Crystal & Symmetry & Case & Theory & Remark & Result \\
\hline
alpha-quartz SiO2 & P3221 & Ge on Si's site next to S on O's site, charge 0, atom: Ge with 3 O at 1.74 to 1.75 Å and 1 S at 2.14 Å, part of the defect & r2SCAN ΔSCF & such values missed their lab check & core-level Ge 2p binding-energy shift (relative to Ge on Si's site at charge 0) -0.40 eV; initial-state part of the Ge 2p shift (relative to Ge on Si's site at charge 0) -0.03 eV; final-state (screening) part of the Ge 2p shift (relative to Ge on Si's site at charge 0) -0.37 eV \\
gas-phase dissociative ionization e⁻ + YCl2(NHMe) → YCl(NHMe) + Cl⁺ + 2 e⁻ & - & - & CCSD(T)//ωB97X-D3(BJ) & not checked against measurements & thermochemical threshold energy at 0 K 18.28 eV \\
the reaction TaBr5(g) + 7/3 [AlCl3]2(g) + 7 H2(g) → Al3Ta(s) + 5/3 AlBr3(g) + 14 HCl(g) & - & - & ωB97M(2) with measured sublimation enthalpies and rev-vdW-DF2's formation energy of the solid & the same calculation in ωB97M-V missed its lab check & reaction enthalpy at 298 K 14.85 eV \\
bare monoclinic HfO2(-111) & - & etch step CF4(g) → CF3 (on 1 O) + F (on 1 Hf) (CF4 breaking its C-F bond), 1.31 nm² cell & transition-state theory on RPBE//r2SCAN+rVV10 & not checked against measurements & log10 of the rate of crossing the barrier in s⁻¹ (from the gas at 1 Torr, per free site, 25 °C) -36.6; log10 of the rate of crossing the barrier in s⁻¹ (from the gas at 1 Torr, per free site, 250 °C) -19.9; log10 of the rate of crossing the barrier in s⁻¹ (from the gas at 1 Torr, per free site, 600 °C) -10.9 \\
InGaZnO4 & P2/m & N on O's site, Ga and Zn ordered in rows, charge -1, Cs symmetry & HSE06 at r2SCAN's lattice & - & mean distance from N to 2 Ga neighbours (for the defect's N) 1.869 Å \\
a Si dangling bond (backed by two O and one Si) near the interface of SiO2 on Si(111) & - & 1.4 Å into the amorphous SiO2 from interface 1, total charge 0, reaction: Si• + NH3 → Si-NH2 + H & r2SCAN + harmonic transition-state theory & one path at one site in one model; the released atom ends up bonded, not free; an end point may not be fully relaxed; more than one step, with one saddle converged; only H's modes are counted, with one too many at the saddle; no tunnelling; not checked against measurements & kinetic isotope effect on the forward rate, hydrogen over deuterium (at 125 °C) 1.0; kinetic isotope effect on the forward rate, hydrogen over deuterium (at 400 °C) 1.0 \\
C-substituted Pca2₁ HfO2, 3.12% of cation sites & - & stress-free, one quasi-random Hf31CO64 cell, uniform polarization reversal with the polar and spacer layers swapping roles & PBEsol & the same calculation in r2SCAN+rVV10 missed its lab check; real films switch at far lower fields & intrinsic coercive field from the path's steepest slope (forward) 15.4 MV/cm; intrinsic coercive field from the path's steepest slope (backward) 9.5 MV/cm \\
α-Al2O3 & - & Hf on the Al site & HSE06 & - & distance from the Hf atom to its nearest neighbour, O (charge +1) 1.98 Å; displacement of the Hf atom from the lattice site (charge +1) 0.12 Å; distance from the Hf atom to its nearest neighbour, O (charge 0) 2.01 Å; displacement of the Hf atom from the lattice site (charge 0) 0.16 Å; distance from the Hf atom to its nearest neighbour, O (charge -1) 2.02 Å; displacement of the Hf atom from the lattice site (charge -1) 0.26 Å \\
the aqueous cleavage of the Si-O bond of Si(OH)3-OH by H2PO4⁻ & - & 3 further explicit waters, etchant at 1 mol/L, associative path & PBE0-D3(BJ)/SMD//B3LYP-D4 & this method missed its lab check & Gibbs energy barrier at 25 °C (largest rise from the reactants or any minimum reached first) 55.8 kJ/mol; log10 of the Eyring rate per bond in s⁻¹ (25 °C, 1 mol/L of etchant) 3.0 \\
gas-phase EI fragmentation pathway RuOBr2 + e⁻ → RuBr2 + O⁺ + 2e⁻ & - & - & B2GP-PLYP-D3(BJ)//ωB97X-D3(BJ) & not checked against measurements; a ground state's spin is unsure & thermochemical threshold energy at 0 K 18.48 eV \\
the reaction CpH* → (Cp)* + H* on Ru/Si-terminated CsCl-type RuSi(110) & - & - & harmonic transition-state theory on RPBE//rev-vdW-DF2 & - & log10 of the forward rate constant in s⁻¹ (200 °C) 4.6; log10 of the forward rate constant in s⁻¹ (300 °C) 6.2; log10 of the forward rate constant in s⁻¹ (400 °C) 7.4; log10 of the backward rate constant in s⁻¹ (300 °C, per site at unit coverages) 8.2; log10 of the reaction probability per collision from the gas (300 °C) -11.6 \\
4H-SiC & - & Pt on the C site, 4H polytype, quasi-cubic (k) C site, neutral & HSE06 & from a small supercell, whose images affect the defect strongly & on-site force constant of Pt (softest direction) 20.1 eV/Å²; on-site force constant of Pt (intermediate direction) 20.1 eV/Å²; on-site force constant of Pt (stiffest direction) 27.0 eV/Å² \\
bare W(110) & - & reaction HfCp(NMe2)3 → C11H22HfN3* + H* (by C-H scission; HfCp(NMe2)3 = (cyclopentadienyl)tris(dimethylamido)hafnium) at a full inhibitor layer of ethanol (bound by EtOH → C2H5O* + ½ H2; 6.7 per nm²), less one molecule per cell,, 1.48 nm² cell & rev-vdW-DF2//r2SCAN+rVV10 & not checked against measurements; the inhibitors move aside, over an unknown barrier; the reference layer relaxed to a lower form & transition-state energy (relative to the separated reactants) 1.80 eV; shift of the transition-state energy by the inhibitor (inhibited less uninhibited surface, each at its best site) 4.47 eV \\
(01-12) surface of InF3 & - & ligand transfer F* + SiHCl(CH3)2 → Cl* + SiHF(CH3)2, which hands Cl to a top In atom (originally bonded to 6 F), 1.17 nm² cell & transition-state theory on HSE06-D3(BJ)//r2SCAN+rVV10 & r2SCAN+rVV10 missed its lab check on barriers & log10 of the rate of crossing the barrier in s⁻¹ (from the gas at 1 Torr, per free site, 150 °C) 3.8; log10 of the rate of crossing the barrier in s⁻¹ (from the gas at 1 Torr, per free site, 250 °C) 3.4; log10 of the rate of crossing the barrier in s⁻¹ (from the gas at 1 Torr, per free site, 350 °C) 3.1; log10 of the rate constant of crossing the barrier in s⁻¹ (from the adsorbed state, 150 °C) 10.6; log10 of the rate constant of crossing the barrier in s⁻¹ (from the adsorbed state, 250 °C) 11.2; log10 of the rate constant of crossing the barrier in s⁻¹ (from the adsorbed state, 350 °C) 11.5 \\
the gas-phase insertion Pt(CH3)2(cod) + SiCl2 → Pt(SiCl2CH3)(CH3)(cod) & - & cod: 1,5-cyclooctadiene & ωB97X-D3(BJ) & - & Pt-C distance (reacting bond in the first reactant) 2.06 Å; Pt-C Mayer bond order (reacting bond in the first reactant) 0.93; Hirshfeld charge on the Pt in the first reactant 0.36 e \\
wurtzite GaN & P63mc & N on Ga's site, charge +2, Cs symmetry, local vibrational mode: the 7th highest of 7, mostly of atoms other than the defect's N, in a phonon gap & r²SCAN & - & share of the mode's kinetic energy (on a nearby N) 0.30; share of the mode's kinetic energy (on an N 1.30 Å from the defect's N) 0.20; share of the mode's kinetic energy (on the defect's N) 0.10; share of the mode's kinetic energy (on an N 1.41 Å from the defect's N, the higher in share of 2 such) 0.09; share of the mode's kinetic energy (on an N 1.41 Å from the defect's N, the lower in share of 2 such) 0.08; share of the mode's kinetic energy (on a nearby Ga, the higher in share of 2 such) 0.05 \\
bare cubic TaN(100), distorted & - & reaction H2 → H* + H* (with one H going to the surface's N), 1.54 nm² cell & optB88-vdW//r2SCAN+rVV10 & not checked against measurements; a structure isn't fully relaxed; its electronic state is in doubt; the ideal slab's distortion is peculiar to this cell & reaction energy (from the separated reactants to the adsorbed products) -0.34 eV \\
wurtzite ZnO & P63mc & N on O's site, net spin 2 μB at charge +1 and 1 μB at charge 0 & HISS & one charge is never the lowest (negative U) & mass-weighted displacement ΔQ between the charge states (+1/0) 3.44 amu^½ Å; largest displacement of an atom between the charge states (+1/0) 0.25 Å \\
β-Si3N4 & P63/m & C on Si's site next to interstitial O, charge -2, C1 symmetry, atom: the defect's O, with 1 C as neighbours & r²SCAN & further local modes may be missing & single-atom (Einstein) wavenumber (stiffest axis, with all other atoms held) 1112 cm-1; single-atom (Einstein) wavenumber (middle axis, with all other atoms held) 506 cm-1; single-atom (Einstein) wavenumber (softest axis, with all other atoms held) 284 cm-1 \\
amorphous mixed oxide of indium, gallium and zinc in the atomic proportions 4:2:3 & - & In atom (bonded to 6 O at 2.09 to 2.45 Å), defect-free, quenched sample 2 & LAK on r2SCAN geometries & such values missed their lab check, which had only other elements; a learned potential made the glass & quadrupole coupling C_Q of ¹¹⁵In 203 MHz \\
P4mm KNbO3(001) slab between two SrO-terminated SrVO3(001) electrodes held at the same potential & - & 17 cation planes thick, ending in NbO2, cubic perovskite SrVO3 strained to fit the film, abrupt single-domain model & RPBE on r2SCAN+rVV10 geometries & the same calculation in r2SCAN+rVV10 missed its lab check; sensitive to the k-mesh; carriers spilled into the film in r2SCAN+rVV10, so barriers and fields reflect a pinned band edge, not the interface; includes any change in the interface's bonding & change in the electron barrier on polarization switching (pointing away from the electrode minus toward it) 0.12 eV \\
Hf,C-codoped wurtzite AlN with 4.17% of the cation sites occupied by Hf and 4.17% of the anion sites by C & - & stress-free, one quasi-random Al46Hf2C2N46 cell & PBEsol & the same calculation in HSE06 missed its lab check & calculated band gap (counting any defect levels) 3.5 eV \\
wurtzite Al0.67Sc0.33N with 4.17% of the anions replaced by P & - & stress-free, one quasi-random Al32Sc16P2N46 cell, single domain & HSE06 & not checked against measurements & elastic constant C11 303 GPa; elastic constant C12 146 GPa; elastic constant C13 120 GPa; elastic constant C33 232 GPa; elastic constant C44 96 GPa \\
HfZrO4 & Pc & vacancy of Hf, polar orthorhombic phase, Hf and Zr in alternate (001) planes, charge -3, spin 1/2, about C1 symmetry, nucleus: O with 2 Zr at 2.15 to 2.31 Å, 2 Hf at 2.16 to 2.26 Å and 1 O at 2.20 Å, 2.2 Å from the atom with the most spin & HSE06 & this charge is never the stable one & isotropic ¹⁷O hyperfine coupling a -54.9 MHz; axial ¹⁷O hyperfine coupling b (A∥ = a + 2b) -29.4 MHz; quadrupole coupling eQVzz/h of ¹⁷O -2.29 MHz; field-gradient asymmetry η 0.66; net spin on the atom (in its Voronoi cell) 0.172 electrons; net s spin on the atom (in its PAW sphere) 0.008 electrons \\